Calculated properties

* Na2InPuBr8 (space group #10): r²SCAN+U Br 4p orbital occupancy per atom 5.4, occupied Br 4p band centre relative to the VBM -1.81 eV
* Rb2VIBr5 (space group Imm2): r²SCAN+U+rVV10 Br 4p orbital occupancy per atom 5.4, occupied Br 4p band centre relative to the VBM -2.08 eV
* NaCu2TeCl8 (space group #2): r²SCAN+U+rVV10 Cu 3d orbital occupancy per atom 9.6, occupied Cu 3d band centre relative to the VBM -2.68 eV, Te 5s orbital occupancy per atom 2.0, occupied Te 5s band centre relative to the VBM -11.05 eV, Te 5p orbital occupancy per atom 2.6, Cl 3p orbital occupancy per atom 5.5
* SrCaAu2Ge2 (space group #164): DFT (r2SCAN) Au 5d orbital occupancy per atom 9.7, centre of gravity of the occupied Au 5d states with respect to the Fermi energy -4.82 eV, Ge 4s orbital occupancy per atom 1.7, centre of gravity of the occupied Ge 4s states with respect to the Fermi energy -8.35 eV, Ge 4p orbital occupancy per atom 3.6, centre of gravity of the occupied Ge 4p states with respect to the Fermi energy -2.27 eV
* LiCdPuO5 (space group C2/c): r²SCAN+U Cd 4d orbital occupancy per atom 9.9, occupied Cd 4d band centre relative to the VBM -6.74 eV, Pu 6d orbital occupancy per atom 1.7, occupied Pu 6d band centre relative to the VBM -3.48 eV, Pu 5f orbital occupancy per atom 4.7, occupied Pu 5f band centre relative to the VBM -1.95 eV
* BaMo2TeO9 (space group P21): DFT (r2SCAN) Ba 5p orbital occupancy per atom 5.9, occupied Ba 5p band centre relative to the VBM -10.23 eV, Mo 4d orbital occupancy per atom 3.4, occupied Mo 4d band centre relative to the VBM -3.95 eV, Te 5s orbital occupancy per atom 1.4, occupied Te 5s band centre relative to the VBM -7.64 eV
* Mn2IrSi (space group #119): DFT (r2SCAN) Mn 3d orbital occupancy per atom 5.7, centre of gravity of the occupied Mn 3d states with respect to the Fermi energy -3.23 eV, Ir 5d orbital occupancy per atom 8.2, centre of gravity of the occupied Ir 5d states with respect to the Fermi energy -3.81 eV, Si 3p orbital occupancy per atom 3.2, centre of gravity of the occupied Si 3p states with respect to the Fermi energy -4.95 eV
* VMoRh (space group #129): DFT (r2SCAN) V 3d orbital occupancy per atom 3.8, centre of gravity of the occupied V 3d states with respect to the Fermi energy -2.39 eV, Mo 4d orbital occupancy per atom 5.2, centre of gravity of the occupied Mo 4d states with respect to the Fermi energy -2.67 eV, Rh 4d orbital occupancy per atom 8.3, centre of gravity of the occupied Rh 4d states with respect to the Fermi energy -3.15 eV
* L12 Cu3Ag: DFT (r2SCAN) Cu 3d orbital occupancy per atom 9.8, centre of gravity of the occupied Cu 3d states with respect to the Fermi energy -2.77 eV, Ag 4d orbital occupancy per atom 9.8, centre of gravity of the occupied Ag 4d states with respect to the Fermi energy -5.49 eV
* Ba6Au3In (space group #11): DFT (r2SCAN) Ba 5p orbital occupancy per atom 6.0, centre of gravity of the occupied Ba 5p states with respect to the Fermi energy -14.49 eV, Au 5d orbital occupancy per atom 9.9, centre of gravity of the occupied Au 5d states with respect to the Fermi energy -4.81 eV, In 5s orbital occupancy per atom 1.7, centre of gravity of the occupied In 5s states with respect to the Fermi energy -4.93 eV
* NiRhPtSn (space group #216): DFT (r2SCAN) Sn 5s orbital occupancy per atom 1.3, centre of gravity of the occupied Sn 5s states with respect to the Fermi energy -9.00 eV, Sn 5p orbital occupancy per atom 2.7, centre of gravity of the occupied Sn 5p states with respect to the Fermi energy -4.79 eV
* YPd3AuB (space group P6/mmm): DFT (r2SCAN) B 2p orbital occupancy per atom 2.4, centre of gravity of the occupied B 2p states with respect to the Fermi energy -4.83 eV
* ZnGe2F6 (space group #15): DFT (r2SCAN) F 2p orbital occupancy per atom 5.6, occupied F 2p band centre relative to the VBM -3.87 eV
* Ca2Fe12As7 (space group #6): DFT (r2SCAN) Fe 3d orbital occupancy per atom 6.7, centre of gravity of the occupied Fe 3d states with respect to the Fermi energy -2.97 eV, As 4s orbital occupancy per atom 1.7, centre of gravity of the occupied As 4s states with respect to the Fermi energy -12.40 eV, As 4p orbital occupancy per atom 4.2, centre of gravity of the occupied As 4p states with respect to the Fermi energy -4.53 eV
* RbAg2Br2Cl (space group #11): r²SCAN+rVV10 Cl 3p orbital occupancy per atom 5.7, occupied Cl 3p band centre relative to the VBM -1.95 eV
* CoIr (space group I41/amd): DFT (r2SCAN) Co 3d orbital occupancy per atom 7.7, centre of gravity of the occupied Co 3d states with respect to the Fermi energy -2.64 eV, Ir 5d orbital occupancy per atom 7.9, centre of gravity of the occupied Ir 5d states with respect to the Fermi energy -3.83 eV
* CaSnIrO6 (space group #163): DFT (r2SCAN) Sn 5s orbital occupancy per atom 0.6, occupied Sn 5s band centre relative to the VBM -6.34 eV, Sn 5p orbital occupancy per atom 0.8, occupied Sn 5p band centre relative to the VBM -4.33 eV, Ir 5d orbital occupancy per atom 6.0, occupied Ir 5d band centre relative to the VBM -4.80 eV
* NaPbVF6 (space group #163): r²SCAN+U Pb 6s orbital occupancy per atom 1.9, occupied Pb 6s band centre relative to the VBM -6.23 eV, Pb 6p orbital occupancy per atom 0.6, occupied Pb 6p band centre relative to the VBM -5.49 eV, V 3d orbital occupancy per atom 2.9, occupied V 3d band centre relative to the VBM -2.41 eV
* W2O2Te3Se4Cl8 (space group #9): r²SCAN+U+rVV10 W 5d orbital occupancy per atom 3.5, occupied W 5d band centre relative to the VBM -4.80 eV, O 2p orbital occupancy per atom 4.7, occupied O 2p band centre relative to the VBM -5.23 eV, Te 5s orbital occupancy per atom 1.9, occupied Te 5s band centre relative to the VBM -11.34 eV
* Y2RuSnC (space group #123): DFT (r2SCAN) Y 4d orbital occupancy per atom 2.0, centre of gravity of the occupied Y 4d states with respect to the Fermi energy -2.92 eV, Ru 4d orbital occupancy per atom 7.1, centre of gravity of the occupied Ru 4d states with respect to the Fermi energy -2.54 eV, Sn 5s orbital occupancy per atom 1.4, centre of gravity of the occupied Sn 5s states with respect to the Fermi energy -7.96 eV
* Li4GaRhO6 (space group #5): DFT (r2SCAN) O 2p orbital occupancy per atom 5.0, centre of gravity of the occupied O 2p states with respect to the Fermi energy -3.10 eV
* Zr3Mn2Ga (space group #123): DFT (r2SCAN) Ga 4p orbital occupancy per atom 2.3, centre of gravity of the occupied Ga 4p states with respect to the Fermi energy -2.70 eV
* Ba2MgAg4Al3 (space group P-4m2): DFT (r2SCAN) Ba 5p orbital occupancy per atom 6.0, centre of gravity of the occupied Ba 5p states with respect to the Fermi energy -13.64 eV, Ag 4d orbital occupancy per atom 9.8, centre of gravity of the occupied Ag 4d states with respect to the Fermi energy -5.26 eV, Al 3p orbital occupancy per atom 2.8, centre of gravity of the occupied Al 3p states with respect to the Fermi energy -2.03 eV
* Hf4C3 (space group #166): DFT (r2SCAN) Hf 5d orbital occupancy per atom 2.8, C 2p orbital occupancy per atom 3.4, centre of gravity of the occupied C 2p states with respect to the Fermi energy -3.21 eV